Calculated properties

* formerly bare ZrN(100) after exchanging 9.5 N per nm² for O at 2 O per N, removal of one surface atom as Zr(g), A = 0.84 nm² per surface cell: rev-vdW-DF2//r2SCAN+rVV10 (remark: not checked against measurements; a rebuilt layer, which a real surface needn't reach; an upper bound; the slab may be too thin) minimum removal energy over the sites sampled, any ligands coming from the surface 8.65 eV
* SiH₃CH₃ adsorbed on the Si-terminated (011) surface of MnP-type RhSi (axes b < a < c) with 8.8 Cl per nm² adsorbed beforehand, lateral cell area: 1.58 nm²: rev-vdW-DF2 (remark: this method missed its lab check on clean surfaces; a pose with a barely broken bond is lower; an adsorbed state may be short-lived) energy of adsorption (negative = exothermic) -0.26 eV
* m-HfO₂, pair made of Hf-site Ta and O-site N, charge -1, spin 1/2, on the O site with 4 Hf at a mean 2.20 Å, about C1 symmetry, nucleus: Ta with 6 O at 2.05 to 2.24 Å and 1 N at 2.12 Å, part of the defect and with the most spin: hybrid DFT (HSE06) (remark: transition-metal guests' couplings missed their lab check; much of the isotropic part may be the PAW potential's error; the PAW potential made test molecules' isotropic parts too large; the orbital term is left out, and may be large; the isotropic part lacks core polarization; in a test radical the isotropic part was over 25% off the all-electron value) isotropic part a_iso of the ¹⁸¹Ta hyperfine tensor -448 MHz
* AP-stacked heterobilayer of GaSe-structured InS over ZrSe₂ with the AbC AccA stacking sequence, bottom-up stacking notation, uppercase anions, strained into a commensurate 1×1 cell: rev-vdW-DF2 (remark: not checked against measurements) valence band edge E_v relative to the vacuum above the top surface -5.912 eV, energy of the conduction band bottom with the top-side vacuum level set to zero -5.343 eV